- Pb2Zn4SSe5 (Cm): PET-MAD-S 1.6 (machine-learned potential) (remark: without LO-TO splitting) highest Γ-point phonon frequency 305 cm^-1
- AgNiPd4Sn2 (Pmmm, #47): SevenNet-0 (machine-learned potential) (remark: without LO-TO splitting) highest Γ-point phonon frequency 167 cm^-1
- CaPt2AlSn (P4/nmm): GGA-PBEsol (remark: without LO-TO splitting) highest Γ-point phonon frequency 320 cm^-1
- BaLa2O5Pd (P4/mbm, #127): SevenNet-0 (machine-learned potential) (remark: without LO-TO splitting) highest Γ-point phonon frequency 610 cm^-1
- Pb5CdSe3Te3 (P3m1): GFN1-xTB (tight binding) (remark: without LO-TO splitting) highest Γ-point phonon frequency 184 cm^-1
- C14H8S6 (P21/c, #14): HSE06+D3(BJ) (remark: doubtful: the cell isn't fully relaxed; without LO-TO splitting) highest Γ-point phonon frequency 3284 cm^-1
- C6H4BCl3N2Se (C2/m, #12), at a pressure of 3 GPa: r2SCAN+D3(BJ) (remark: without LO-TO splitting) highest Γ-point phonon frequency 3275 cm^-1
- Ag7Cu (I4/mmm, #139): GGA-PBEsol (remark: without LO-TO splitting) highest Γ-point phonon frequency 188 cm^-1